In3Al2P5(11-20) slab (space group R3m, rhombohedral), 6.1-Å-thick slab by PBEsol → surface energy γ 0.80 J/m^2
S (space group P3221), Bi substituting for S, 1 in 27 by r2SCAN → net spin magnetisation per cell 1 μ_B, largest local magnetic moment (spin contribution) 0.394 μ_B
TaN (space group P-62m), (10-10) surface, 12.0 Å film by LDA → density of states within about 0.2 eV of the Fermi energy 0.339 states/eV per atom
BiSbTe3 (space group R3m, rhombohedral) by rVV10 → a 4.439 Å, unit cell dimension c 31.16 Å
Ti2VMoN2(1 0 0) slab (space group Imm2, orthorhombic), 6.0-Å-thick slab by PBEsol → surface energy γ 2.14 J/m^2
Ta2W3N5 (space group P-6m2, hexagonal), point defect C_N (next to 6 Ta), 6.67% C-doped by PBE → a 2.912 Å, unit cell dimension c 14.48 Å, average distance from the dopant site to its 6 nearest neighbors 2.221 Å, volume change per atom 0.289 %
In2Ga4P3As3 (space group P1, triclinic) by HSE06@PBE → computed E_gap 1.43 eV
MnZnOS(11-20) slab (space group P3m1, trigonal), 5.5-Å-thick slab by PBE → largest local magnetic moment (spin contribution) 4.280 μ_B
WRuO4(1 0 0) slab (space group P-42_1m, tetragonal), 9.5-Å-thick slab by PBE (remark: doubtful: it includes the strain energy of another functional's geometry) → surface energy γ 1.22 J/m^2
ZrSiC2 (space group R3m, rhombohedral), point defect v_Si (q = 0), supercell size: 28 atoms by r2SCAN (remark: doubtful: the moment doesn't fit the electron count, so bands are partly filled on this k-mesh) → net spin magnetisation per cell 2.444 μ_B, largest local magnetic moment (spin contribution) 0.306 μ_B
Ti3CN2 (space group Immm, orthorhombic) by PET-OMat-S (machine-learned potential) → lowest optical phonon frequency at Γ (imaginary shown as negative) 236.4 cm-1
HgGeSe2(1 0 0) slab (space group Pmn2_1, orthorhombic), 5.9-Å-thick slab by PBE → vacuum work function 5.36 eV
Zr2AlN MAX phase(10-10) slab, 14.0-Å-thick slab by AM05 → vacuum work function 3.18 eV
MgInAlO4 (space group Imma, orthorhombic), point defect Hg_In, 1-in-4 replacement by r2SCAN → a 5.934 Å, cell length b 6.133 Å, unit cell dimension c 8.666 Å, average distance from the dopant site to its 6 nearest neighbors 2.250 Å, volume change per atom 1.193 %
Hf2ZrSe6 (space group C2/m, monoclinic) by PBE+D3(BJ) → a 13.75 Å, cell length b 3.729 Å, unit cell dimension c 8.850 Å, ρ 6.998 g cm⁻³, average nearest-neighbor distance ⟨dNN⟩ 2.669 Å, conventional unit cell angle β 105.3 °
FeB-type hafnium monosilicide(0 0 1) slab, 12.9-Å-thick slab by PET-OMat-S (machine-learned potential) → surface energy γ 2.21 J/m^2
GeSi2N4 (space group Pm, monoclinic), point defect Sb_Ge (site 2 of 2), 1-in-4 replacement by PBEsol+D3(BJ) → net spin magnetisation per cell 0.960 μ_B, largest local magnetic moment (spin contribution) 0.158 μ_B
covellite cupric sulfide(0001) slab, 22.0-Å-thick slab by BLYP → vacuum work function 3.47 eV
SbInSeTe2 (space group R3m), sheet, 1 layer by LDA (remark: doubtful) → conduction band minimum below the vacuum level 4.51 eV
BiInAsSb(11-20) slab (space group R3m, rhombohedral), 4.1-Å-thick slab by PBE → conduction band minimum below the vacuum level 4.08 eV
Ca2PbF6 (space group P-3m1), (10-10) surface, 10.4 Å film by PBE → conduction band minimum below the vacuum level 2.13 eV
HfTiS4 (space group Pc, monoclinic), point defect Hf_Ti (q = 0), pure-element reservoirs, 24-atom supercell by PET-MAD-S 1.6 (machine-learned potential) → formation enthalpy -1.08 eV
CsCl-type caesium iodide(1 1 0) slab, 13.2-Å-thick slab by PBE+rVV10L (remark: doubtful: it includes the strain energy of another functional's geometry) → surface energy γ 0.18 J/m^2
TaWS2Se2 (space group P-6m2, hexagonal), point defect v_Ta (q = 0), supercell size: 24 atoms by r2SCAN+D3(BJ) → density of states within about 0.4 eV of the Fermi energy 0.361 states/eV per atom
Hf3ZrCN3 (space group Pmm2, orthorhombic), point defect v_N (q = 0) (site 2 of 3), supercell size: 32 atoms by PBEsol → mean outward NN displacement Δr around the defect 0.063 Å, maximum change in position of a host atom 0.087 Å
Ta2W2Mo (space group Fmm2, orthorhombic) by PET-MAD-S 1.6 (machine-learned potential) → V/N 16.7 Å³/atom
wurtzite magnesium telluride, point defect Cu_i (q = 0), Mg-rich chemical potentials, 36 atoms per supercell, biaxial ε∥ = -0.75% in (0001) by PBE → formation enthalpy 2.17 eV
NaBeAs (space group P6_3/mmc, hexagonal), point defect B_Be, 1-in-8 replacement by LDA (remark: doubtful) → net spin magnetisation per cell 0.098 μ_B, largest local magnetic moment (spin contribution) 0.028 μ_B
zinc-blende AlAs (space group F-43m), (110) surface, 4.1 Å film by RPBE → ionisation energy 5.42 eV; vs lab value: AlAs (F-43m): ionisation energy = 6 eV
TlF-I (space group P4/nmm), sheet, 4 layers by rev-vdW-DF2 → average electron effective mass 0.33 mₑ
ScTaN2O (space group Cmmm, orthorhombic) by PBE → enthalpy of formation -1.90 eV per atom
RuIr (space group R-3m, rhombohedral) by PW91 → density of states within about 0.2 eV of the Fermi energy 0.941 states/eV per atom, Fermi-surface average of vF 6.789 10⁵ m/s